monoclinic uranium cobalt silicide UCo3Si2(11-1) (space group #12) was studied in r2SCAN+rVV10, where its surface formation energy equals 2.49 J/m².